Relaxed structures from a DFT study of atomic H adsorbed on Co/Si-terminated CoSi(100) precovered with 1.9 (Cp) per nm²

They can include metastable forms and reference structures, such as a clean host or a free molecule. Learned potentials proposed many of the starting structures, and made any amorphous part.

A slab (C15Co64H16Si64), relaxed in rev-vdW-DF2 with the first 64 atoms held:
159
Lattice="12.4992 0 0 0 12.4992 0 0 0 22.5" pbc="T T F"
Co 0 2.219 6
Co 6.25 2.219 6
Co 3.125 5.344 6
Co 9.374 5.344 6
Co 0 8.469 6
Co 6.25 8.469 6
Co 3.125 11.594 6
Co 9.374 11.594 6
Si 0.983 0 6.055
Si 7.232 0 6.055
Si 4.107 3.125 6.055
Si 10.357 3.125 6.055
Si 0.983 6.25 6.055
Si 7.232 6.25 6.055
Si 4.107 9.374 6.055
Si 10.357 9.374 6.055
Si 4.687 0.58 6.874
Si 10.937 0.58 6.874
Co 2.468 1.562 6.929
Co 8.718 1.562 6.929
Si 1.562 3.704 6.874
Si 7.812 3.704 6.874
Co 5.593 4.687 6.929
Co 11.842 4.687 6.929
Si 4.687 6.829 6.874
Si 10.937 6.829 6.874
Co 2.468 7.812 6.929
Co 8.718 7.812 6.929
Si 1.562 9.954 6.874
Si 7.812 9.954 6.874
Co 5.593 10.937 6.929
Co 11.842 10.937 6.929
Co 4.687 2.468 8.21
Co 10.937 2.468 8.21
Co 1.562 5.593 8.21
Co 7.812 5.593 8.21
Co 4.687 8.718 8.21
Co 10.937 8.718 8.21
Co 1.562 11.842 8.21
Co 7.812 11.842 8.21
Si 0.58 1.562 8.264
Si 6.829 1.562 8.264
Si 3.704 4.687 8.264
Si 9.954 4.687 8.264
Si 0.58 7.812 8.264
Si 6.829 7.812 8.264
Si 3.704 10.937 8.264
Si 9.954 10.937 8.264
Co 5.344 0 9.139
Co 11.594 0 9.139
Si 3.125 0.983 9.084
Si 9.374 0.983 9.084
Co 2.219 3.125 9.139
Co 8.469 3.125 9.139
Si 0 4.107 9.084
Si 6.25 4.107 9.084
Co 5.344 6.25 9.139
Co 11.594 6.25 9.139
Si 3.125 7.232 9.084
Si 9.374 7.232 9.084
Co 2.219 9.374 9.139
Co 8.469 9.374 9.139
Si 0 10.357 9.084
Si 6.25 10.357 9.084
Co 0.011 2.212 10.419
Co 6.261 2.221 10.421
Co 3.137 5.346 10.419
Co 9.384 5.351 10.423
Co 0.013 8.479 10.426
Co 6.268 8.477 10.413
Co 3.148 11.598 10.42
Co 9.398 11.599 10.415
Si 0.985 0.007 10.489
Si 7.236 0.003 10.48
Si 4.105 3.113 10.495
Si 10.355 3.111 10.493
Si 0.982 6.251 10.498
Si 7.231 6.259 10.49
Si 4.115 9.364 10.494
Si 10.361 9.377 10.493
Si 10.95 0.549 11.347
Co 2.474 1.532 11.323
Co 8.722 1.525 11.319
Si 1.557 3.702 11.283
Si 7.817 3.695 11.283
Co 5.593 4.675 11.335
Co 11.852 4.66 11.301
Si 4.706 6.803 11.344
Si 10.94 6.814 11.312
Co 2.485 7.775 11.32
Co 8.73 7.795 11.322
Si 1.582 9.95 11.283
Si 7.835 9.938 11.295
Co 5.608 10.923 11.339
Co 11.858 10.931 11.342
Si 4.707 0.546 11.352
Co 4.698 2.434 12.592
Co 10.948 2.444 12.589
Co 1.615 5.625 12.613
Co 7.862 5.611 12.594
Co 4.728 8.694 12.591
Co 10.982 8.726 12.603
Co 7.868 11.847 12.57
Co 1.627 11.873 12.592
Si 3.728 4.675 12.826
Si 3.743 10.934 12.828
Si 9.966 10.906 12.839
Si 0.58 1.524 12.862
Si 6.835 1.503 12.862
Si 9.988 4.666 12.862
Si 0.615 7.793 12.85
Si 6.856 7.753 12.887
Co 8.45 3.089 13.347
Co 2.185 3.11 13.35
Si 6.35 3.998 13.438
Si 0.079 4.052 13.444
Co 11.586 6.19 13.412
Co 2.23 9.346 13.351
Si 6.393 10.234 13.448
Si 0.139 10.273 13.445
Co 5.405 6.097 13.549
Si 9.469 7.194 13.506
Co 8.489 9.259 13.465
Si 9.407 0.95 13.578
Si 3.156 0.97 13.589
Si 3.188 7.203 13.589
Co 5.428 12.312 13.573
Co 11.64 12.332 13.556
H 8.409 9.518 14.95
C 4.437 12.156 15.432
C 10.649 12.171 15.435
C 4.477 5.955 15.451
C 3.352 0.686 15.57
C 9.58 0.72 15.565
H 4.333 4.891 15.633
C 3.35 6.937 15.586
H 4.245 11.098 15.607
H 10.428 11.116 15.598
C 5.679 0.307 15.671
C 11.896 0.308 15.673
C 5.688 6.667 15.664
H 6.657 6.209 15.862
H 0.321 12.277 15.899
H 6.604 12.284 15.912
H 2.394 0.391 16.012
H 8.617 0.441 16.006
H 2.386 6.609 15.989
C 5.394 1.674 16.079
C 11.634 1.681 16.068
C 4.043 1.882 16.077
C 10.287 1.912 16.056
C 5.348 8.022 16.059
C 3.986 8.164 16.076
H 6.155 2.414 16.331
H 12.405 2.412 16.31
H 3.535 2.821 16.303
H 9.802 2.869 16.256
H 6.082 8.793 16.294
H 3.435 9.078 16.304

A slab (C15Co64H16Si64), relaxed in rev-vdW-DF2 with the first 64 atoms held:
159
Lattice="12.4992 0 0 0 12.4992 0 0 0 22.5" pbc="T T F"
Co 0 2.219 6
Co 6.25 2.219 6
Co 3.125 5.344 6
Co 9.374 5.344 6
Co 0 8.469 6
Co 6.25 8.469 6
Co 3.125 11.594 6
Co 9.374 11.594 6
Si 0.983 0 6.055
Si 7.232 0 6.055
Si 4.107 3.125 6.055
Si 10.357 3.125 6.055
Si 0.983 6.25 6.055
Si 7.232 6.25 6.055
Si 4.107 9.374 6.055
Si 10.357 9.374 6.055
Si 4.687 0.58 6.874
Si 10.937 0.58 6.874
Co 2.468 1.562 6.929
Co 8.718 1.562 6.929
Si 1.562 3.704 6.874
Si 7.812 3.704 6.874
Co 5.593 4.687 6.929
Co 11.842 4.687 6.929
Si 4.687 6.829 6.874
Si 10.937 6.829 6.874
Co 2.468 7.812 6.929
Co 8.718 7.812 6.929
Si 1.562 9.954 6.874
Si 7.812 9.954 6.874
Co 5.593 10.937 6.929
Co 11.842 10.937 6.929
Co 4.687 2.468 8.21
Co 10.937 2.468 8.21
Co 1.562 5.593 8.21
Co 7.812 5.593 8.21
Co 4.687 8.718 8.21
Co 10.937 8.718 8.21
Co 1.562 11.842 8.21
Co 7.812 11.842 8.21
Si 0.58 1.562 8.264
Si 6.829 1.562 8.264
Si 3.704 4.687 8.264
Si 9.954 4.687 8.264
Si 0.58 7.812 8.264
Si 6.829 7.812 8.264
Si 3.704 10.937 8.264
Si 9.954 10.937 8.264
Co 5.344 0 9.139
Co 11.594 0 9.139
Si 3.125 0.983 9.084
Si 9.374 0.983 9.084
Co 2.219 3.125 9.139
Co 8.469 3.125 9.139
Si 0 4.107 9.084
Si 6.25 4.107 9.084
Co 5.344 6.25 9.139
Co 11.594 6.25 9.139
Si 3.125 7.232 9.084
Si 9.374 7.232 9.084
Co 2.219 9.374 9.139
Co 8.469 9.374 9.139
Si 0 10.357 9.084
Si 6.25 10.357 9.084
Co 0.021 2.22 10.417
Co 6.275 2.227 10.421
Co 3.135 5.338 10.418
Co 9.387 5.347 10.423
Co 0.015 8.467 10.424
Co 6.261 8.47 10.418
Co 3.138 11.604 10.422
Co 9.385 11.601 10.415
Si 0.987 0.003 10.492
Si 4.111 3.134 10.488
Si 10.36 3.122 10.489
Si 0.98 6.236 10.493
Si 7.231 6.24 10.494
Si 4.107 9.376 10.496
Si 10.36 9.378 10.484
Si 7.235 12.496 10.49
Si 4.704 0.578 11.282
Si 10.954 0.554 11.299
Co 2.485 1.561 11.339
Co 8.735 1.553 11.349
Si 1.576 3.676 11.344
Co 11.846 4.645 11.324
Co 5.598 4.66 11.322
Si 4.681 6.829 11.283
Si 10.945 6.824 11.286
Co 2.48 7.786 11.302
Co 8.722 7.804 11.333
Si 1.571 9.943 11.301
Si 7.822 9.927 11.339
Co 5.602 10.902 11.318
Co 11.858 10.91 11.315
Si 7.831 3.678 11.351
Co 4.757 2.503 12.592
Co 10.991 2.454 12.59
Co 1.574 5.569 12.587
Co 7.824 5.571 12.591
Co 4.739 8.753 12.613
Co 10.992 8.757 12.599
Co 7.831 11.823 12.581
Co 1.608 11.856 12.598
Si 0.596 1.536 12.819
Si 6.87 1.561 12.834
Si 6.856 7.807 12.828
Si 9.947 10.902 12.813
Si 9.961 4.634 12.855
Si 3.706 4.653 12.859
Si 0.615 7.787 12.858
Si 3.736 10.924 12.853
Co 11.575 6.217 13.349
Co 5.352 12.475 13.349
Si 3.265 0.906 13.444
Co 5.31 6.24 13.351
Si 9.478 7.135 13.438
Si 3.202 7.182 13.444
Co 2.206 9.324 13.409
Si 9.489 0.87 13.48
Co 8.53 9.233 13.547
Si 0.1 10.32 13.496
Co 11.588 12.407 13.466
Co 2.266 2.968 13.556
Co 8.538 2.966 13.568
Si 0.034 4.074 13.577
Si 6.284 4.102 13.586
Si 6.306 10.33 13.586
H 11.806 11.346 14.676
C 1.288 2.811 15.443
C 7.559 2.81 15.442
C 7.594 9.08 15.447
H 1.091 1.753 15.615
H 7.377 1.75 15.62
C 0.205 3.842 15.567
C 6.465 3.828 15.575
H 7.451 8.014 15.624
C 6.466 10.059 15.584
C 2.526 3.466 15.673
C 8.792 3.475 15.676
C 8.803 9.792 15.664
H 3.458 2.951 15.898
H 9.727 2.966 15.902
H 9.773 9.335 15.857
H 5.505 3.526 16.006
H 11.743 3.553 16.006
C 0.893 5.048 16.049
H 5.5 9.728 15.982
C 2.244 4.838 16.059
C 8.495 4.84 16.08
C 7.141 5.032 16.078
C 8.46 11.144 16.066
C 7.098 11.285 16.08
H 0.394 5.999 16.242
H 3.005 5.583 16.291
H 9.247 5.588 16.328
H 6.622 5.966 16.301
H 9.19 11.916 16.306
H 6.546 12.197 16.309

A slab (C15Co64H16Si64), relaxed in rev-vdW-DF2 with the first 64 atoms held:
159
Lattice="12.4992 0 0 0 12.4992 0 0 0 22.5" pbc="T T F"
Co 0 2.219 6
Co 6.25 2.219 6
Co 3.125 5.344 6
Co 9.374 5.344 6
Co 0 8.469 6
Co 6.25 8.469 6
Co 3.125 11.594 6
Co 9.374 11.594 6
Si 0.983 0 6.055
Si 7.232 0 6.055
Si 4.107 3.125 6.055
Si 10.357 3.125 6.055
Si 0.983 6.25 6.055
Si 7.232 6.25 6.055
Si 4.107 9.374 6.055
Si 10.357 9.374 6.055
Si 4.687 0.58 6.874
Si 10.937 0.58 6.874
Co 2.468 1.562 6.929
Co 8.718 1.562 6.929
Si 1.562 3.704 6.874
Si 7.812 3.704 6.874
Co 5.593 4.687 6.929
Co 11.842 4.687 6.929
Si 4.687 6.829 6.874
Si 10.937 6.829 6.874
Co 2.468 7.812 6.929
Co 8.718 7.812 6.929
Si 1.562 9.954 6.874
Si 7.812 9.954 6.874
Co 5.593 10.937 6.929
Co 11.842 10.937 6.929
Co 4.687 2.468 8.21
Co 10.937 2.468 8.21
Co 1.562 5.593 8.21
Co 7.812 5.593 8.21
Co 4.687 8.718 8.21
Co 10.937 8.718 8.21
Co 1.562 11.842 8.21
Co 7.812 11.842 8.21
Si 0.58 1.562 8.264
Si 6.829 1.562 8.264
Si 3.704 4.687 8.264
Si 9.954 4.687 8.264
Si 0.58 7.812 8.264
Si 6.829 7.812 8.264
Si 3.704 10.937 8.264
Si 9.954 10.937 8.264
Co 5.344 0 9.139
Co 11.594 0 9.139
Si 3.125 0.983 9.084
Si 9.374 0.983 9.084
Co 2.219 3.125 9.139
Co 8.469 3.125 9.139
Si 0 4.107 9.084
Si 6.25 4.107 9.084
Co 5.344 6.25 9.139
Co 11.594 6.25 9.139
Si 3.125 7.232 9.084
Si 9.374 7.232 9.084
Co 2.219 9.374 9.139
Co 8.469 9.374 9.139
Si 0 10.357 9.084
Si 6.25 10.357 9.084
Co 0.023 2.227 10.419
Co 6.272 2.22 10.418
Co 3.137 5.346 10.419
Co 9.384 5.337 10.418
Co 0.01 8.469 10.416
Co 6.262 8.467 10.421
Co 3.126 11.602 10.432
Co 9.388 11.603 10.427
Si 7.238 0.001 10.498
Si 4.111 3.126 10.487
Si 10.359 3.137 10.485
Si 0.981 6.239 10.492
Si 7.23 6.238 10.491
Si 4.104 9.383 10.49
Si 10.355 9.376 10.492
Si 0.982 12.488 10.505
Si 4.703 0.558 11.295
Si 10.955 0.576 11.276
Co 8.738 1.558 11.342
Si 1.59 3.691 11.335
Si 7.827 3.677 11.345
Co 5.598 4.648 11.318
Co 11.849 4.662 11.319
Si 4.694 6.822 11.279
Si 10.927 6.825 11.277
Co 2.47 7.798 11.33
Co 8.726 7.79 11.299
Si 1.574 9.921 11.347
Si 7.817 9.947 11.304
Co 5.61 10.904 11.303
Co 11.857 10.896 11.321
Co 2.481 1.549 11.354
Co 4.757 2.474 12.586
Co 10.995 2.503 12.587
Co 1.574 5.564 12.596
Co 7.823 5.574 12.587
Co 4.739 8.742 12.594
Co 10.982 8.74 12.604
Co 1.581 11.804 12.631
Co 7.871 11.861 12.617
Si 6.862 1.554 12.826
Si 0.6 1.654 12.784
Si 0.604 7.786 12.81
Si 3.715 4.637 12.863
Si 9.954 4.659 12.858
Si 6.869 7.794 12.864
Si 3.729 10.885 12.9
Si 10.005 10.93 12.852
Co 5.33 6.221 13.342
Co 11.646 12.492 13.349
Co 11.55 6.242 13.351
Si 3.23 7.124 13.433
Si 9.443 7.18 13.443
Co 8.469 9.327 13.405
Co 5.358 12.43 13.39
Si 3.266 0.877 13.458
Si 9.522 0.906 13.452
Co 2.271 9.216 13.546
Si 6.348 10.315 13.465
Co 2.288 2.961 13.559
Co 8.528 2.973 13.56
Si 0.018 4.126 13.597
Si 6.286 4.085 13.578
Si 0.027 10.256 13.585
H 0.737 12.392 13.904
C 1.309 2.768 15.414
C 7.548 2.811 15.439
C 1.348 8.999 15.422
H 1.124 1.708 15.592
H 7.359 1.753 15.62
C 0.213 3.787 15.565
C 6.46 3.838 15.565
H 1.213 7.932 15.596
C 0.206 9.972 15.568
C 2.541 3.433 15.664
C 8.783 3.472 15.671
C 2.549 9.717 15.673
H 3.475 2.922 15.892
H 9.716 2.96 15.903
H 3.518 9.26 15.874
H 5.499 3.544 16.001
H 11.755 3.474 15.998
H 11.748 9.616 15.966
C 2.241 4.789 16.099
C 8.494 4.841 16.062
C 0.888 4.98 16.1
C 7.143 5.045 16.053
C 2.187 11.05 16.126
C 0.826 11.179 16.131
H 6.639 5.993 16.247
H 9.251 5.59 16.297
H 0.369 5.909 16.341
H 2.993 5.533 16.364
H 2.905 11.821 16.405
H 0.265 12.077 16.394

A slab (C15Co64H16Si64), relaxed in rev-vdW-DF2 with the first 64 atoms held:
159
Lattice="12.4992 0 0 0 12.4992 0 0 0 22.5" pbc="T T F"
Co 0 2.219 6
Co 6.25 2.219 6
Co 3.125 5.344 6
Co 9.374 5.344 6
Co 0 8.469 6
Co 6.25 8.469 6
Co 3.125 11.594 6
Co 9.374 11.594 6
Si 0.983 0 6.055
Si 7.232 0 6.055
Si 4.107 3.125 6.055
Si 10.357 3.125 6.055
Si 0.983 6.25 6.055
Si 7.232 6.25 6.055
Si 4.107 9.374 6.055
Si 10.357 9.374 6.055
Si 4.687 0.58 6.874
Si 10.937 0.58 6.874
Co 2.468 1.562 6.929
Co 8.718 1.562 6.929
Si 1.562 3.704 6.874
Si 7.812 3.704 6.874
Co 5.593 4.687 6.929
Co 11.842 4.687 6.929
Si 4.687 6.829 6.874
Si 10.937 6.829 6.874
Co 2.468 7.812 6.929
Co 8.718 7.812 6.929
Si 1.562 9.954 6.874
Si 7.812 9.954 6.874
Co 5.593 10.937 6.929
Co 11.842 10.937 6.929
Co 4.687 2.468 8.21
Co 10.937 2.468 8.21
Co 1.562 5.593 8.21
Co 7.812 5.593 8.21
Co 4.687 8.718 8.21
Co 10.937 8.718 8.21
Co 1.562 11.842 8.21
Co 7.812 11.842 8.21
Si 0.58 1.562 8.264
Si 6.829 1.562 8.264
Si 3.704 4.687 8.264
Si 9.954 4.687 8.264
Si 0.58 7.812 8.264
Si 6.829 7.812 8.264
Si 3.704 10.937 8.264
Si 9.954 10.937 8.264
Co 5.344 0 9.139
Co 11.594 0 9.139
Si 3.125 0.983 9.084
Si 9.374 0.983 9.084
Co 2.219 3.125 9.139
Co 8.469 3.125 9.139
Si 0 4.107 9.084
Si 6.25 4.107 9.084
Co 5.344 6.25 9.139
Co 11.594 6.25 9.139
Si 3.125 7.232 9.084
Si 9.374 7.232 9.084
Co 2.219 9.374 9.139
Co 8.469 9.374 9.139
Si 0 10.357 9.084
Si 6.25 10.357 9.084
Co 0.003 2.22 10.429
Co 6.261 2.215 10.409
Co 3.135 5.337 10.421
Co 9.391 5.353 10.409
Co 0.016 8.472 10.42
Co 6.265 8.483 10.425
Co 3.151 11.598 10.419
Co 9.396 11.611 10.425
Si 0.983 0.001 10.493
Si 7.238 0.014 10.497
Si 4.107 3.108 10.494
Si 10.349 3.109 10.504
Si 0.978 6.249 10.487
Si 7.234 6.257 10.479
Si 4.115 9.377 10.497
Si 10.362 9.366 10.495
Si 4.708 0.557 11.348
Co 2.478 1.52 11.325
Co 8.72 1.552 11.327
Si 1.566 3.689 11.285
Si 7.807 3.71 11.273
Co 5.597 4.665 11.291
Co 11.837 4.666 11.341
Si 4.695 6.817 11.302
Si 10.951 6.793 11.347
Co 2.488 7.769 11.299
Co 8.727 7.781 11.315
Si 1.586 9.928 11.291
Si 7.833 9.961 11.284
Co 5.617 10.937 11.344
Co 11.864 10.915 11.339
Si 10.946 0.539 11.381
Co 10.931 2.429 12.616
Co 4.723 2.454 12.596
Co 1.605 5.608 12.592
Co 7.856 5.626 12.574
Co 4.742 8.725 12.611
Co 10.96 8.684 12.585
Co 1.641 11.835 12.585
Co 7.894 11.889 12.612
Si 9.956 4.658 12.829
Si 3.743 10.919 12.834
Si 0.58 1.501 12.867
Si 6.854 1.524 12.89
Si 3.738 4.662 12.854
Si 0.593 7.75 12.868
Si 6.87 7.791 12.856
Si 10.002 10.947 12.852
Co 2.204 3.085 13.349
Co 8.483 9.351 13.345
Co 8.429 3.085 13.411
Si 0.098 3.987 13.444
Si 6.343 4.061 13.428
Co 5.347 6.183 13.412
Co 2.239 9.287 13.381
Si 0.139 10.212 13.441
Si 6.397 10.286 13.449
Co 11.638 6.08 13.549
Si 3.225 7.173 13.458
Si 3.174 0.956 13.581
Si 9.42 7.193 13.579
Co 11.711 12.285 13.569
Co 5.406 12.354 13.56
Si 9.375 1.03 13.703
H 8.228 3.217 14.899
C 10.675 5.91 15.433
C 10.767 12.029 15.427
C 4.44 12.209 15.453
C 9.7 0.572 15.62
C 3.348 0.731 15.575
H 10.503 4.846 15.591
C 9.561 6.908 15.57
H 10.565 10.97 15.589
H 4.257 11.151 15.639
C 12.02 0.152 15.673
C 5.673 0.38 15.669
C 11.893 6.6 15.675
H 0.353 6.123 15.877
H 0.445 12.108 15.869
H 6.614 12.378 15.89
H 2.388 0.439 16.014
C 5.38 1.751 16.048
C 4.027 1.946 16.047
H 8.591 6.584 15.961
H 8.755 0.272 16.09
C 11.767 1.505 16.143
C 11.568 7.953 16.086
C 10.209 8.118 16.085
C 10.422 1.734 16.17
H 3.519 2.893 16.237
H 6.138 2.501 16.27
H 12.307 8.713 16.344
H 9.669 9.036 16.323
H 0.044 2.222 16.41
H 9.934 2.674 16.422
